Computed values

Pt(001)/P4mm-BaTiO₃(001)/Pt(001) junction in short circuit, 13 cation planes thick, ending in TiO2, fcc Pt strained to fit the film, abrupt single-domain model by LDA on r2SCAN+rVV10 geometries (remark: the same calculation in r2SCAN+rVV10 missed its lab check; carriers spilled into the film in r2SCAN+rVV10, so barriers and fields reflect a pinned band edge, not the interface; includes any change in the interface's bonding) => change in the electron barrier on polarization switching (pointing away from the electrode minus toward it) 0.45 eV
gas-phase reaction MgCp2(NHMe2) → MgCp2 + HNMe2 by a collision-limit estimate on ωB97M-V//PBE0-D3(BJ) (remark: not checked against measurements; at the collision or kT/h limit) => log10 of an upper bound on the high-pressure rate constant in s⁻¹ (300 °C) 13.1
amorphous indium gallium zinc oxide with an atomic ratio of In:Ga:Zn = 1:3:2, O atom (bonded to 1 In and 2 Ga; 3.04 Å from the defect) at interstitial H (charge -1; as H on metal; nearest metals In at 1.8 Å, Zn at 2.2 Å, Zn at 2.9 Å, Zn at 2.9 Å and Ga at 3.1 Å) by LAK on r2SCAN geometries (remark: such values missed their lab check; a learned potential made the glass; usually not the lowest form at this charge; includes a lasting rearrangement of the glass) => quadrupole coupling C_Q of ¹⁷O 4.23 MHz
hexagonal La2O3 [P-3m1], interstitial Mo by r2SCAN with HSE06 band edges (remark: a lower state may be missing; a further charge may be stable) => highest stable charge 6 e, lowest stable charge 0.00 e
Li/Ta co-substituted wurtzite AlN with cation-site fractions of 16.7% Li and 16.7% Ta, 0 GPa, Al₃₂Li₈Ta₈N₄₈ quasirandom supercell, single configuration by r2SCAN+rVV10 => longitudinal sound speed along c at open circuit 6.93 km/s
2H-aluminum nitride, Na_Al, charge -2, atom: Al with 4 N at 1.80 to 1.92 Å, 3.1 Å from the defect by DFT-r2SCAN => Bader charge of Al (ground state) 2.41 e, change in the Bader charge of Al (from the perfect crystal) 0.00 e
amorphous gallium-zinc oxide (1:2 Ga:Zn), Zn atom (neighbours O at 1.85, 1.94, 1.96 and 2.06 Å; nearest metal Zn at 2.75 Å; 4.87 Å from the defect) at an O vacancy holding one H (charge 0; as H on metal; the missing O was bonded to 2 Ga and 1 Zn; nearest metals Zn at 1.6 Å, Ga at 1.8 Å, Zn at 3.0 Å, Ga at 3.0 Å and Zn at 3.4 Å) by HSE06 on r2SCAN geometries (remark: a learned potential made the glass; this form is never the stable one in HSE06) => net s spin on the atom (in its PAW sphere) -0.001 electrons, net p spin on the atom (in its PAW sphere) -0.001 electrons, net d spin on the atom (in its PAW sphere) 0.002 electrons
cubic platinum dialuminide [No. 225], bound F–vacancy pair, with the vacancy on the Al site, by DFT-r2SCAN (remark: not checked against measurements; a lower, broken-up form of the interstitial isn't counted) => log10 of the vacancies per host atom needed to trap half of the F (100 °C) -13.5, log10 of the vacancies per host atom needed to trap half of the F (400 °C) -7.7, log10 of the vacancies per host atom needed to trap half of the F (800 °C) -4.9
TS1 for HF-assisted Si–N hydrolysis of Si(NH₂)₂(OH)-NHSiH₃ (Si3N4 cluster model) in water, 3 further explicit waters, etchant at 1 mol/L, associative path; at this point: Si-O forms by ωB97M-V/SMD//B3LYP-D4 => Si-N Wiberg bond order (bond to the leaving group) 0.77, intrinsic atomic orbital charge on the central Si 1.80 e, intrinsic atomic orbital charge on the leaving N -1.21 e, Si-O Wiberg bond order (forming bond) 0.16
Cl-covered NbSi₂(10-12) surface with Si termination (atomic Cl adlayer), supercell area of 1.53 nm² by optB88-vdW//rev-vdW-DF2 (remark: not checked against measurements; the surface itself rearranges; at best metastable in rev-vdW-DF2; may be far too high, as forms that rebuild the surface were set aside) => mean formation energy per adsorbate (13.0 per nm², against Cl2(g)) -1.40 eV
the gas-phase reaction Ru(EtCp)(dmpd) + Si(OH)(NH2)3 → Ru(OSi(NH2)3)(dmpd) + EtCpH, second reactant: a molecular model of a silanol on nitride; surface modeled: silicon nitride; EtCpH: 1-ethylcyclopentadiene, dmpd: 2,4-dimethylpentadienyl by transition-state theory with Eckart tunneling on PBE0-D3(BJ)//ωB97X-D3(BJ) (remark: not checked against measurements; another of the model's groups binds in the highest saddle, which may lie too low; part of the path wasn't followed, so the barrier may be higher) => log10 of the rate constant in cm³ molecule⁻¹ s⁻¹ (100 °C, high-pressure limit) -34.1, log10 of the rate constant in cm³ molecule⁻¹ s⁻¹ (200 °C, high-pressure limit) -30.5, log10 of the rate constant in cm³ molecule⁻¹ s⁻¹ (300 °C, high-pressure limit) -28.2, log10 of the rate constant in cm³ molecule⁻¹ s⁻¹ (400 °C, high-pressure limit) -26.5
Ge(100)-(2×1), SH + H on every dimer, non-alternating (all SH on the same side of the dimer row), reaction S-H* + SiMe3(NMe2) → S-SiMe3* + HNMe2 (first ligand exchange), 1.28 nm² supercell by r2SCAN+rVV10 (remark: not checked against measurements) => adsorption energy before reaction (negative if bound) -0.59 eV, reaction energy (from the separated reactants to the separated products) -0.44 eV, reaction energy (from the separated reactants to the adsorbed products, before desorption) -0.81 eV, desorption energy of the gaseous product 0.36 eV
the gas-phase dissociative electron attachment e⁻ + Co(CO)2(NO) → Co(CO)2⁻ + NO by PBE0-D3(BJ)//ωB97X-D3(BJ) (remark: not checked against measurements; a ground state's spin is unsure) => thermochemical threshold energy at 0 K 0.92 eV
cubic elemental silver [No. 225] by RPBE on rescaled r2SCAN geometries => bulk density of states at the Fermi level 0.284 states/(eV atom)
cubic calcium fluoride [No. 225], fluorite phase, (001)[110] shear deformation with the remaining strain components free to relax by DFT-PBEsol (remark: not checked against measurements; in r2SCAN an instability sets in before the peak) => engineering shear strain at the peak stress 24.5 %
bare Ru(0001), inhibitor layer of CF3COOH (bound by CF3COOH → C2O2F3* + ½ H2), 1.57 nm² cell by rev-vdW-DF2//r2SCAN+rVV10 (remark: r2SCAN+rVV10 missed its lab check on layers' densities and losses) => saturation coverage (until sites run out or further molecules gain over 1.1 eV less than the first) 5.7 molecules per nm²
C on Se's site in free-standing monolayer 1T-HfSe2 by DFT-HSE06 (remark: depends on the cell's size; a charge is only barely stable; such values missed their lab check) => transition level above valence band (+1/0) 0.05 eV, transition level below conduction band (+1/0) 1.31 eV, transition level relative to the vacuum level (+1/0) -6.08 eV
adsorbed Rh cluster of 2 atoms on alpha-cristobalite SiO₂ (101) having 4.9 Si-H sites per nm², putative ground state, reactive adsorption included by rev-vdW-DF2 (remark: the same calculation in r2SCAN+rVV10 missed its lab check; it reacts with the surface, and a lower structure may well be missing) => binding energy per atom against isolated adatoms (positive if bound) 0.96 eV, energy per atom relative to the bulk metal 2.37 eV, binding energy per atom against free atoms (positive if bound) 3.74 eV
the gas-phase dissociation InMe3(SMe2)⁺ → InMe2(SMe2) + CH3⁺ by ωB97M-V//ωB97X-D3(BJ) (remark: not checked against measurements) => dissociation energy at 0 K 5.13 eV
the reaction AlH(N(CH3)3)* → Al(N(CH3)3)* + H* on Ir(111) by harmonic transition-state theory on rev-vdW-DF2 (remark: this method missed its lab check on barriers) => log10 of the backward rate constant in s⁻¹ (300 °C, per site at unit coverages) 12.2
gas-phase reaction TeEt2 + H2O → TeEt(OH) + C2H6 by PBE0-D3(BJ) (remark: not checked against measurements) => reaction enthalpy at 298 K 25.7 kJ/mol, reaction entropy at 298 K and 1 bar 11 J/(mol K)
bond scission in a free P(SH) molecule yielding P and SH by CCSD(T)//ωB97X-D3(BJ) (remark: not checked against measurements; a ground state's spin is unsure) => bond dissociation energy at 0 K 2.59 eV
gaseous GaMe2(NHMe), name: dimethyl(methylamido)gallium by ωB97M-V//ωB97X-D3(BJ) (remark: the ion is at best metastable) => root-mean-square radius of the extra electron's orbital in the relaxed anion 2.5 Å
interstitial As at the Σ5 (310)[001] symmetric tilt grain boundary in diamond-cubic Si, charge state 0, one solute atom per 0.94 nm² by DFT-HSE06 (remark: not checked against measurements) => segregation energy from an interstitial site in bulk Si (negative if bound) (most stable site) -1.53 eV
the gas-phase dissociative electron attachment e⁻ + PdF4 → PdF3 + F⁻ by r2SCAN-D4//ωB97X-D3(BJ) (remark: not checked against measurements) => thermochemical threshold energy at 0 K -1.06 eV
an interstitial N2 molecule in amorphous In-Ga-Zn oxide (In:Ga:Zn = 1:4:1), charge 0, as an N2 molecule, with N bonded to no metal, and N bonded to no metal by DFT-r2SCAN (remark: a learned potential made the glass) => N-N bond length 1.094 Å, highest harmonic wavenumber of the defect's atoms, with the host held 2391 cm-1, mean Bader charge of that N -0.04 e
aqueous equilibrium [La(H2O)9]³⁺ ⇌ [La(OH)(H2O)7]²⁺ + H2O + H⁺ by ωB97M-V/SMD//B3LYP-D4 with no outer waters and a literature proton hydration energy (remark: this method missed its lab check; the method's mean absolute error on like measurements is 4.1 log units) => pKa at 25 °C 10.0, standard Gibbs energy of reaction at 25 °C 57.1 kJ/mol
(110)-oriented ZnF₂ surface, reaction Zn(OCH3)* + F* → Zn vacancy + ZnF(OCH3)(g) at a top Zn atom (originally bonded to 5 F), 1.65 nm² supercell by rev-vdW-DF2//r2SCAN+rVV10 (remark: not checked against measurements) => desorption energy of the etch product 3.49 eV
potassium in place of an tantalum atom in amorphous TaN, averaged over sites by PBEsol on r2SCAN geometries (remark: not checked against measurements; a learned potential made the glass; other atoms move most in some hops; some hops don't start from their lowest state; only 1 site gave a value; sites were chosen for an easy hop of the host's atom) => barrier to hop into a neighbouring Ta vacancy -0.03 eV
Ca- and Ta-codoped o-ZrO₂ (Pca2₁), Ca at 3.12% and Ta at 6.25% of the cation sublattice, zero stress, single Zr₂₉Ta₂CaO₆₄ SQS cell, homogeneous polarization switching with polar and spacer layers interchanged by DFT-r2SCAN (remark: not checked against measurements; the band's highest image may be no saddle; another path to the same state is lower) => switching barrier 69.0 meV per formula unit
gas-phase reaction BMe3 + NH3 → BMe2(NH2) + CH4 by ωB97M(2)//PBE0-D3(BJ) (remark: not checked against measurements; the barrier from the reactants' complex may be much higher) => activation enthalpy at 298 K (one step, from separated reactants) 97.0 kJ/mol
an extra Ga atom in organosilicate glass (SiCOH) with two methyl groups to three Si, charge +2, Fermi level at mid-gap, mean over cells' lowest sites by DFT-r2SCAN (remark: not checked against measurements; the glass is a bond-switching model) => solution energy (against bulk Ga) 4.87 eV, solution energy (against a free Ga atom) 2.03 eV